DFT results

When the aqueous cleavage of the Si-N bond of Si(NH2)2F-NHSiH3 (a cluster model of silicon nitride) by H2O2 (keeping its O-O bond) (3 additional explicit H₂O, etchant at 1 mol L⁻¹, associative reaction path) is calculated with r2SCAN-D4/SMD//B3LYP-D4 (remark: this method missed its lab check; probably overstates the barrier, as another protonated group would leave first; ωB97M-V's Si-N barriers are far below those from measured etch rates), the Gibbs energy barrier at 25 °C (largest rise from the reactants or any minimum reached first) is 44.2 kJ/mol and the log10 of the Eyring rate per bond in s⁻¹ (25 °C, 1 mol/L of etchant) is 5.1. We ran r2SCAN-D4/SMD//B3LYP-D4 on Si–O bond cleavage in SiH(OH)2–OSiH3 (HSQ cluster model) by HF in aqueous solution (3 additional explicit H₂O, etchant at 1 mol L⁻¹, associative reaction path) (remark: this method missed its lab check) and found that its Gibbs energy barrier at 25 °C (largest rise from the reactants or any minimum reached first) is 47.7 kJ/mol and its log10 of the Eyring rate per bond in s⁻¹ (25 °C, 1 mol/L of etchant) is 4.4.